First-principles data

When Ga2InScO6 [R3, rhombohedral] ((1,1) superlattice) is calculated with r2SCANh, the calculated bandgap energy is 4.3 eV.